DFT results

* amorphous InGaZnO4 (a-InGaZnO4), O atom (bonded to 1 In and 2 Ga; 3.37 Å from the defect) at interstitial H (charge +1; as a hydroxyl; nearest metals Ga at 2.3 Å, Zn at 2.5 Å, Zn at 2.5 Å, In at 2.6 Å and Zn at 2.7 Å): r2SCAN (remark: such values missed their lab check; a learned potential made the glass) oxygen-17 quadrupolar coupling C_Q 5.43 MHz, EFG asymmetry parameter η 0.74